First-principles data

With r2SCAN+rVV10, we obtain for the reaction Si-O + NH3 → Si-NH2 + H-O of one molecule with one Si-O bond in amorphous phase of Y2Si2O7 (at one 1.61 Å bond of the attacked SiO4 unit, selected for low transition-state energy, the leaving O bound to 1 Si and 2 Y at 120° and 130° from the bond) (remark: barely checked against measurements; a learned potential made the glass; other bonds change too; probably about 0.2 eV too low, to judge by coupled cluster on molecules; the search is unsure in glasses with a metal; includes the molecule's move from another atom, where it may react more easily; the attacked bond doesn't fully break; a higher saddle may lie on the way) a barrier height from the molecule's lowest-energy configuration adjacent to the bond of 1.46 eV.

Calculations on the reaction Mg-O + HF → Mg-F + H-O of one molecule with one Mg-O bond in amorphous MgAl2O4 (at one 2.01 Å bond picked for a low transition state, with the attacked Mg bonded to 5 O, and the leaving O to 2 Al and 1 Mg at angles of 98° and 151° to the bond) with rev-vdW-DF2 on r2SCAN+rVV10 geometries (remark: barely checked against measurements; a learned potential made the glass; other bonds change too; probably about 0.2 eV too low, to judge by coupled cluster on molecules; the search is unsure in glasses with a metal; includes the molecule's move from another atom, where it may react more easily; the attacked bond doesn't fully break) yield a barrier height from the molecule's lowest-energy configuration adjacent to the bond of 0.12 eV.